- Na2Au2TeSe in Amm2, (010) surface, 7.0 Å film: PBE mean nearest-neighbour (NN) spacing 2.685 angstrom, distance between the top and bottom atomic planes of the slab 5.318 angstrom, minimum nearest-neighbour distance 2.470 angstrom
- ordered Sc0.5In0.5N in P3m1, (11-20) slab, slab thickness = 5.3 Å: PBEsol mean nearest-neighbour (NN) spacing 2.046 angstrom, distance between the top and bottom atomic planes of the slab 3.584 angstrom, minimum nearest-neighbour distance 1.998 angstrom
- ordered InSe0.5S0.5 in P-3m1, isolated sheet, N = 3 layers: PBE+D3(BJ) mean nearest-neighbour (NN) spacing 2.598 angstrom, vertical height h between the lowest and highest atoms 21.72 angstrom, average interlayer spacing 8.223 angstrom
- FeB-type TiSi in Pnma, (001) surface, 7.4 Å film: PBEsol mean nearest-neighbour (NN) spacing 2.442 angstrom, distance between the top and bottom atomic planes of the slab 6.571 angstrom, minimum nearest-neighbour distance 2.355 angstrom
- baddeleyite-type titania in P2_1/c, (001) slab, slab thickness = 7.4 Å: PBEsol mean nearest-neighbour (NN) spacing 1.829 angstrom, distance between the top and bottom atomic planes of the slab 6.795 angstrom, minimum nearest-neighbour distance 1.785 angstrom
- KMnP in P4/nmm, (100) slab, slab thickness = 9.5 Å: PBE (remark: not the ground state) mean nearest-neighbour (NN) spacing 2.589 angstrom, distance between the top and bottom atomic planes of the slab 8.218 angstrom, minimum nearest-neighbour distance 2.207 angstrom
- AlBNP in P3m1, (11-20) surface, 9.5 Å film: PBE mean nearest-neighbour (NN) spacing 1.722 angstrom, distance between the top and bottom atomic planes of the slab 8.465 angstrom, minimum nearest-neighbour distance 1.416 angstrom
- Sn, (110) film, about 10 Å thick, with Si for the outermost Sn: PBEsol mean nearest-neighbour (NN) spacing 2.775 angstrom, vertical height h between the lowest and highest atoms 7.447 angstrom, distance from a substituent to the closest unsubstituted atom of the slab 2.694 angstrom
- Ta2TiC3 in Immm, (001) slab, slab thickness = 14.0 Å: r²SCAN mean nearest-neighbour (NN) spacing 2.165 angstrom, distance between the top and bottom atomic planes of the slab 12.49 angstrom, minimum nearest-neighbour distance 2.081 angstrom
- chromium disulfide (CrS2) in I-42d, (110) slab, slab thickness = 7.2 Å: LDA (remark: doubtful: the cells may differ in a second way, such as a distortion that only some of them made, so their differences needn't come from the stated change) mean nearest-neighbour (NN) spacing 2.145 angstrom, distance between the top and bottom atomic planes of the slab 5.280 angstrom, minimum nearest-neighbour distance 2.091 angstrom
- Li3PS2Se2 in P-421m, (100) surface, 12.3 Å film: PBE mean nearest-neighbour (NN) spacing 2.266 angstrom, distance between the top and bottom atomic planes of the slab 11.82 angstrom, minimum nearest-neighbour distance 2.043 angstrom
- beta-iron monoboride in Pnma, (001) slab, slab thickness = 4.0 Å: PBE mean nearest-neighbour (NN) spacing 1.867 angstrom, distance between the top and bottom atomic planes of the slab 2.853 angstrom, minimum nearest-neighbour distance 1.674 angstrom
- hafnium mononitride (HfN) in P6_3/mmc, (10-10) slab, slab thickness = 10.8 Å: PBEsol mean nearest-neighbour (NN) spacing 2.206 angstrom, distance between the top and bottom atomic planes of the slab 9.483 angstrom, minimum nearest-neighbour distance 2.162 angstrom
- fluorite-type platinum dialuminide, (110) slab, slab thickness = 6.3 Å: r²SCAN mean nearest-neighbour (NN) spacing 2.502 angstrom, distance between the top and bottom atomic planes of the slab 4.007 angstrom, minimum nearest-neighbour distance 2.490 angstrom
- TiNiSi in F-43m, (110) surface, 3.9 Å film: PBE mean nearest-neighbour (NN) spacing 2.286 angstrom, distance between the top and bottom atomic planes of the slab 1.965 angstrom, minimum nearest-neighbour distance 2.236 angstrom
- AuCd-type MoIr, (100) slab, slab thickness = 11.1 Å: PBE mean nearest-neighbour (NN) spacing 2.666 angstrom, distance between the top and bottom atomic planes of the slab 8.789 angstrom, minimum nearest-neighbour distance 2.643 angstrom
- 3R-TaS2 in R3m, sheet, 4 layers: PBE+D3(BJ) mean nearest-neighbour (NN) spacing 2.469 angstrom, vertical height h between the lowest and highest atoms 21.06 angstrom, average interlayer spacing 5.971 angstrom
- PbSiN2 in P3m1, isolated sheet, N = 2 layers: PBE+D3(BJ) mean nearest-neighbour (NN) spacing 1.891 angstrom, vertical height h between the lowest and highest atoms 10.74 angstrom, average interlayer spacing 7.234 angstrom
- rutile vanadium(IV) oxide, (001) slab, slab thickness = 4.2 Å: PBEsol mean nearest-neighbour (NN) spacing 1.801 angstrom, distance between the top and bottom atomic planes of the slab 2.709 angstrom, minimum nearest-neighbour distance 1.792 angstrom
- ZrTiO4 in Pmn21, (100) surface, 5.8 Å film: PBEsol mean nearest-neighbour (NN) spacing 1.840 angstrom, distance between the top and bottom atomic planes of the slab 5.122 angstrom, minimum nearest-neighbour distance 1.805 angstrom
- CdHgS2 in P3m1, (11-20) surface, 4.2 Å film: PBE mean nearest-neighbour (NN) spacing 2.472 angstrom, distance between the top and bottom atomic planes of the slab 2.455 angstrom, minimum nearest-neighbour distance 2.470 angstrom
- rock-salt tin monotelluride, (001) slab, slab thickness = 18.9 Å: PBEsol mean nearest-neighbour (NN) spacing 3.000 angstrom, distance between the top and bottom atomic planes of the slab 15.72 angstrom, minimum nearest-neighbour distance 2.953 angstrom
- ordered Al0.5In0.5 in P4/mmm, (101) slab, slab thickness = 12.9 Å: PBE mean nearest-neighbour (NN) spacing 2.971 angstrom, distance between the top and bottom atomic planes of the slab 10.74 angstrom, minimum nearest-neighbour distance 2.815 angstrom
- zinc telluride (ZnTe), (110) slab, slab thickness = 4.4 Å: r²SCAN mean nearest-neighbour (NN) spacing 2.567 angstrom, distance between the top and bottom atomic planes of the slab 2.595 angstrom, minimum nearest-neighbour distance 2.567 angstrom